crystal & case & theory & remark & charge state stable throughout the band gap of amorphous InGaZnO$_4$ [e] \\
\hline
an O vacancy with added Cl near the interface of amorphous SiO2 on amorphous InGaZnO4 (model 2) & 6.6 Å into the amorphous InGaZnO4 from interface 1 & HSE06 & one site in one model; shallow levels aren't counted & 1 \\